{"formula": "NiAs-type chromium antimonide(10-12) slab", "xc": "r2SCAN", "work function φ [eV]": 4.45}
{"formula": "ScMo(111) slab", "sg": "No. 227", "xc": "r2SCAN", "work function φ [eV]": 2.81}
{"formula": "CuHgTe2", "sg": "I-42d", "case": "(103) surface", "xc": "r²SCAN+rVV10", "work function φ [eV]": 5.17}
{"formula": "InSnTe2(21-34) slab", "sg": "No. 166", "xc": "r²SCAN+rVV10", "work function φ [eV]": 4.42}
{"formula": "ThNi2", "sg": "P6/mmm", "case": "(10-11) surface, no spin", "xc": "PBEsol", "work function φ [eV]": 3.38}
{"formula": "MoNiP2(10-10) slab", "sg": "No. 194", "case": "spin-paired calculation", "xc": "r2SCAN", "work function φ [eV]": 4.99}
{"formula": "CuNiSe2", "sg": "P-1", "case": "(010) surface, no spin", "xc": "RPBE", "work function φ [eV]": 5.25}
{"formula": "CePt2Si2(100) slab", "sg": "No. 129", "xc": "r2SCAN", "work function φ [eV]": 4.03}
{"formula": "Pd4Cu5Si(122) slab", "sg": "No. 2", "xc": "r2SCAN", "work function φ [eV]": 4.89}
{"formula": "MgAu2In2(102) slab", "sg": "No. 59", "xc": "r2SCAN", "work function φ [eV]": 4.05}
{"formula": "NbMo4Si3(321) slab", "sg": "No. 140", "xc": "r2SCAN", "work function φ [eV]": 4.28}
{"formula": "CaHf3N4(10-12) slab", "sg": "No. 194", "xc": "r2SCAN", "work function φ [eV]": 2.90}
{"formula": "CaPdIn2(130) slab", "sg": "No. 63", "xc": "r2SCAN", "work function φ [eV]": 3.74}
{"formula": "NiRhSb6(010) slab", "sg": "No. 12", "case": "spin-paired calculation", "xc": "r²SCAN+rVV10", "work function φ [eV]": 4.73}
{"formula": "ErLu2Fe9(11-26) slab", "sg": "No. 166", "xc": "r2SCAN", "work function φ [eV]": 3.70}
{"formula": "LiPdSi(0001) slab", "sg": "No. 194", "xc": "r2SCAN", "work function φ [eV]": 3.45}